DFT results

* ZrCuSn [Pnma], (210) surface: DFT (r2SCAN) electron work function 4.0 eV